First-principles data

Crystal, Symmetry, System, Method, Remark, IP [eV]
(110) RbAg₃Se₂ surface, "C2/m, no. 12", 8.3-Å-thick slab, DFT-PBEsol, -, 4.1
B₂S₂O₉, -, "neutral B vacancy defect in a sheet, periodic cell with 52 atoms", DFT-HSE06, doubtful, 9.6
LiRhS2, P-3m1, "(10-10) surface, 12.4 Å film", DFT-r2SCAN, -, 5.6
(11-20) Ca₂LuSbO₆ surface, "R-3, no. 148", 11.4-Å-thick slab, optPBE-vdW, -, 5.9
(110) Bi₂SeO₆ surface, "Ccce, no. 68", 10.7-Å-thick slab, DFT-r2SCAN, -, 6.9
(100) Cd₂Hg₂ZnS₅ surface, "I-4m2, no. 119", 6.1-Å-thick slab, DFT-r2SCAN, -, 5.9
Zn2OS, I-42d, "(110) surface, 8.7 Å film", DFT-HSE06, -, 6.6
CsHSe, P21/m, "(110) surface, 10.8 Å film", r²SCAN+SOC, -, 4.4
(10-10) Cd₃SSeTe surface, "P6₃mc, no. 186", 7.5-Å-thick slab, DFT-HSE06, -, 5.7
(010) ordered Cs₀.₇₅Na₀.₂₅Te surface, "Immm, no. 71", 6.5-Å-thick slab, r²SCAN+D3(BJ), -, 3.0
(11-20) AgInSe₂ surface, "P3m1, no. 156", 8.6-Å-thick slab, DFT (LDA), -, 5.7
ilmenite-type ZnSnO3, R-3, "(0001) surface, 4.7 Å film", DFT (LDA), -, 7.2
(100) ordered AlAs₀.₆Sb₀.₄ surface, "Imm2, no. 44", 8.3-Å-thick slab, optPBE-vdW, -, 5.3
(110) Cs₃Au₂Br surface, "P4/mmm, no. 123", 5.9-Å-thick slab, DFT-PBEsol, -, 3.6
In2HfCl2Br4, C2/m, "(001) surface, 6.0 Å film", DFT-HSE06, -, 7.0
Pb3Sn2STe4, R3m, "(11-20) surface, 6.7 Å film", DFT (LDA), -, 4.7